Computed values

- orthorhombic AlN2Y(100) (Pna2_1), film thickness 11.9 Å: r2SCAN meta-GGA computed smallest direct gap 1.750 eV
- AsGa2P, (010) thin film, ~14 Å thick ({11-20} of the parent hexagonal lattice), outermost As replaced by N: HISS computed smallest direct gap 1.193 eV
- monoclinic HfSe4Sn (P2_1/m), atomically thin sheet, 1 ML: HSE06+D3 computed smallest direct gap 1.793 eV
- monoclinic CdPb2SeTe2(100) (C2/m), film thickness 13.0 Å: HISS computed smallest direct gap 1.743 eV
- monoclinic AuBiCaSe3 (P2_1/m): HSEsol computed smallest direct gap 0.585 eV
- monoclinic Br4Cs2Pb(100) (C2/m), film thickness 6.2 Å: DFT (PBEsol) computed smallest direct gap 3.251 eV
- HfSeHBr (R3m), sheet, 2 layers: r²SCAN+D3(BJ) computed smallest direct gap 1.271 eV
- trigonal PbSe2Sn2Te(11-20) (P3m1), film thickness 8.6 Å: HISS+SOC computed smallest direct gap 1.445 eV
- KBiSTe (R3m), (11-20) surface, 6.4 Å film: r2SCAN meta-GGA computed smallest direct gap 1.260 eV
- MgPbSnSe3 (P3m1), (11-20) surface, 10.3 Å film: HSE06 hybrid DFT computed smallest direct gap 1.151 eV
- monoclinic GeSnTe2(010) (Cm), film thickness 10.7 Å: HISS computed smallest direct gap 0.933 eV
- RbNaSe (P4/nmm), (100) surface, 7.2 Å film: MGGAC computed smallest direct gap 2.673 eV